Compound & Space group & Case & Functional & Remark & Photon energy at which absorption reaches 1 per μm [eV] \\
\hline
RbCdCO3F & P-6c2 & gap: HSE06, wavelength: 589, thickness: 500 & r²SCAN with independent particles and HSE06's gap, where absorption reaches 1 per μm & - & 5.80 \\
Nb2MnSr3O9 & P321 & gap: HSE06, wavelength: 589, thickness: 500 & r²SCAN+U with independent particles and HSE06's gap, where absorption reaches 1 per μm & by direct transitions alone, 0.35 eV above the indirect gap & 3.09 \\
PdCl3 (palladium trichloride) & C2/c & gap: HSE06, wavelength: 589, thickness: 500 & r²SCAN+rVV10 with independent particles and HSE06's gap, where absorption reaches 1 per μm & by direct transitions alone, 0.19 eV above the indirect gap & 1.47 \\
TaI2Cl2 & Immm & gap: G0W0, wavelength: 450, thickness: 500 & r²SCAN+rVV10 with independent particles and G0W0's gap, where absorption reaches 1 per μm & 0.59 eV above the gap & 2.90 \\
rhombohedral AlBiO3 & R3c & gap: HSE06, wavelength: 589, thickness: 500 & r²SCAN+D4 with independent particles and HSE06's gap, where absorption reaches 1 per μm & - & 4.11 \\
monoclinic dysprosium oxide & C2/m & gap: HSE06, wavelength: 589, thickness: 500 & PBE with independent particles and HSE06's gap, where absorption reaches 1 per μm & by direct transitions alone, 0.24 eV above the indirect gap & 5.89 \\
Cs2LiBiF6 & Fm-3m & gap: HSE06, wavelength: 589, thickness: 500 & r²SCAN with independent particles and HSE06's gap, where absorption reaches 1 per μm & by direct transitions alone, 0.57 eV above the indirect gap & 6.84 \\
NaMnF3 (sodium manganese trifluoride) & Fddd & gap: HSE06, wavelength: 589, thickness: 500 & r²SCAN+U with independent particles and HSE06's gap, where absorption reaches 1 per μm & by direct transitions alone, 1.29 eV above the indirect gap & 5.88 \\
Th2YSiN5 & P4/ncc & gap: G0W0, wavelength: 589, thickness: 500 & r²SCAN with independent particles and G0W0's gap, where absorption reaches 1 per μm & by direct transitions alone, 0.12 eV above the indirect gap & 3.11 \\
rock-salt barium oxide & - & gap: G0W0, wavelength: 589, thickness: 500 & r²SCAN with independent particles and G0W0's gap, where absorption reaches 1 per μm & - & 4.08 \\
TiMgLu2O6 & P21/c & gap: HSE06, wavelength: 589, thickness: 500 & r²SCAN with independent particles and HSE06's gap, where absorption reaches 1 per μm & by direct transitions alone, 0.18 eV above the indirect gap & 5.18 \\
Sb2Te2Se & R3m & gap: HSE06, wavelength: 589, thickness: 500 & r²SCAN+D4 with independent particles and HSE06's gap, where absorption reaches 1 per μm & - & 0.31 \\
ZnMg2Li3N3 & Imm2 & gap: HSE06, wavelength: 400, thickness: 500 & r²SCAN with independent particles and HSE06's gap, where absorption reaches 1 per μm & - & 3.04 \\
KAs4O6N3 & P6/mmm & gap: HSE06, wavelength: 589, thickness: 500 & r²SCAN+rVV10 with independent particles and HSE06's gap, where absorption reaches 1 per μm & by direct transitions alone, 0.28 eV above the indirect gap & 4.52 \\
HfO2 (hafnium oxide) & Pca21 & gap: HSE06, wavelength: 589, thickness: 500 & r²SCAN with independent particles and HSE06's gap, where absorption reaches 1 per μm & by direct transitions alone, 0.33 eV above the indirect gap & 6.42 \\
ScTlCs2F6 & I4/m & gap: HSE06, wavelength: 589, thickness: 500 & r²SCAN with independent particles and HSE06's gap, where absorption reaches 1 per μm & by direct transitions alone, 0.27 eV above the indirect gap & 6.62 \\
NaInAl2S4 & P4/mcc & gap: HSE06, wavelength: 589, thickness: 500 & r²SCAN with independent particles and HSE06's gap, where absorption reaches 1 per μm & - & 0.97 \\
TiOI & Pmmn & gap: HSE06, wavelength: 589, thickness: 500 & r²SCAN+U+rVV10 with independent particles and HSE06's gap, where absorption reaches 1 per μm & by direct transitions alone, 0.78 eV above the indirect gap & 2.52 \\
BaSrS4 & C2 & gap: HSE06, wavelength: 589, thickness: 500 & r²SCAN+rVV10 with independent particles and HSE06's gap, where absorption reaches 1 per μm & by direct transitions alone, 0.35 eV above the indirect gap & 2.94 \\
TlSbTe2 (thallium antimony telluride) & R-3m & gap: HSE06, wavelength: 589, thickness: 500 & r²SCAN+rVV10 with independent particles and HSE06's gap, where absorption reaches 1 per μm & - & 0.78 \\
K2Mg2BiSb & P4/nmm & gap: HSE06, wavelength: 589, thickness: 500 & r²SCAN with independent particles and HSE06's gap, where absorption reaches 1 per μm & - & 1.43 \\
In2BaSe4 & P4/nbm & gap: HSE06, wavelength: 589, thickness: 500 & r²SCAN with independent particles and HSE06's gap, where absorption reaches 1 per μm & by direct transitions alone, 0.39 eV above the indirect gap & 2.88 \\
BaLiAsP6 & P21/m & gap: HSE06, wavelength: 589, thickness: 500 & r²SCAN with independent particles and HSE06's gap, where absorption reaches 1 per μm & - & 2.44 \\
Hg2Ag5Cl9 & C2/m & gap: HSE06, wavelength: 589, thickness: 500 & r²SCAN with independent particles and HSE06's gap, where absorption reaches 1 per μm & by direct transitions alone, 1.08 eV above the indirect gap & 2.72 \\
TaCsB2O6 & Cc & gap: HSE06, wavelength: 589, thickness: 500 & r²SCAN+rVV10 with independent particles and HSE06's gap, where absorption reaches 1 per μm & - & 5.51 \\
PbCO3 & R3m & gap: HSE06, wavelength: 589, thickness: 500 & r²SCAN+rVV10 with independent particles and HSE06's gap, where absorption reaches 1 per μm & by direct transitions alone, 0.08 eV above the indirect gap & 4.90 \\
AuCoSe2Br4 & Fdd2 & gap: HSE06, wavelength: 589, thickness: 500 & r²SCAN+rVV10 with independent particles and HSE06's gap, where absorption reaches 1 per μm & by direct transitions alone, 0.11 eV above the indirect gap & 1.41 \\
KCsP3 & Fmmm & gap: HSE06, wavelength: 589, thickness: 500 & r²SCAN with independent particles and HSE06's gap, where absorption reaches 1 per μm & by direct transitions alone, 0.47 eV above the indirect gap & 1.95 \\
AgBi2O2I3 & P4/nmm & gap: HSE06, wavelength: 589, thickness: 500 & r²SCAN+rVV10 with independent particles and HSE06's gap, where absorption reaches 1 per μm & 1.26 eV above the gap & 2.64 \\
Lu2SbSe3I3 & Cm & gap: HSE06, wavelength: 589, thickness: 500 & r²SCAN with independent particles and HSE06's gap, where absorption reaches 1 per μm & by direct transitions alone, 0.20 eV above the indirect gap & 2.78 \\
LaCrO4 (lanthanum chromate(V)) & P6222 & gap: HSE06, wavelength: 589, thickness: 500 & r²SCAN+U with independent particles and HSE06's gap, where absorption reaches 1 per μm & by direct transitions alone, 0.33 eV above the indirect gap & 2.36 \\
MoKCs2F6 & Fm-3m & gap: HSE06, wavelength: 589, thickness: 500 & r²SCAN with independent particles and HSE06's gap, where absorption reaches 1 per μm & by direct transitions alone, 0.11 eV above the indirect gap & 4.51 \\